Calculated properties

At the DFT-r2SCAN level, W$_{15}$InB$_{16}$ [C2, no. 5] shows a magnetization M of 0.0 μB/atom. According to an optimally tuned hybrid with spin-orbit coupling, BaBe$_{2}$(BO$_{3}$)$_{2}$ [Fddd, no. 70] has a theoretical energy band gap of 9.2 eV. According to r2SCAN+rVV10, Sc$_{3}$C [P-3m1, no. 164] has a V/N of 20 Å³ per atom. At the r2SCAN+rVV10 level, Bi$_{2}$MgTe$_{4}$ [R-3m, no. 166] shows a modulus of rigidity (G) of 19 GPa and a Young's modulus of 47 GPa. According to DFT-r2SCAN, Pt$_{5}$AuS$_{8}$ [F-43m, no. 216] has a magnetization M of 0.0 μB/atom. At the DFT-r2SCAN level, Cd2Ru2O7 [Fd-3m] shows a modulus of rigidity (G) of 90 GPa and a Young's modulus of 231 GPa. At the r2SCAN+rVV10, without spin-orbit coupling, averaged at 300 K, over all directions level, Bi6WO12 [R-3] shows an avg. m$_{h}$* of 1.14 mₑ. According to r2SCAN+rVV10, Ti$_{4}$VSn$_{2}$Si [I4/mcm, no. 140] has a magnetization M of 0.0 μB/atom. At the r2SCAN+rVV10 level, YReB$_{4}$ [Pbam, no. 55] shows a magnetization M of 0.0 μB/atom. According to r2SCANh, Mg$_{8}$Hg$_{7}$GeSi$_{16}$As$_{32}$ [I-4, no. 82] has a V/N of 24 Å³ per atom. According to r2SCAN+U, Sr$_{15}$Cu$_{8}$GaIr$_{8}$O$_{48}$ [P1, no. 1] has a ΔE$_{f}$ of -1.9 eV per atom. At the HSE06+D3 level, Ag$_{3}$InAl$_{2}$Se$_{6}$ [I-4, no. 82] shows a theoretical lowest direct bandgap of 1.91 eV, a bandgap calculated with spin–orbit coupling (SOC) of 1.85 eV, a crystallographic density D$_{x}$ of 5.41 g cm⁻³ and a decomposition energy ΔE$_{d}$ (compound minus competing phases) of 1 meV/atom. At the HSEsol level, MoIn$_{15}$As$_{16}$ [Fmm2, no. 42] shows a crystallographic density D$_{x}$ of 5.69 g cm⁻³ and a decomposition energy ΔE$_{d}$ (compound minus competing phases) of 90 meV/atom. At the r2SCAN+rVV10, against HSE06's band edges level, tellurium-site antimony in RbYTe$_{2}$ [R-3m, no. 166] shows a deepest defect transition level, from the nearer of the VBM and CBM of 0.72 eV and an acceptor charge transition level referenced to the VBM of 0.72 eV. According to DFT-HSE06, InCl3 [P63/mmc] has a theoretical lowest direct bandgap of 4.34 eV and a bandgap calculated with spin–orbit coupling (SOC) of 4.27 eV. When ZnSnP2 (I-42d) is measured, the formation enthalpy is -86.6 kJ/mol. At the DFT-r2SCAN level, chalcopyrite zinc tin diphosphide [I-42d, no. 122] shows a ΔE$_{f}$ of -0.3 eV per atom.